DFT results

Task: estimate the GGA-PBEsol result for the molybdenum nickel sulfide Mo6NiS8 (No. 148) (external pressure of 8 GPa).
Answer: V/N 16 Å^3/atom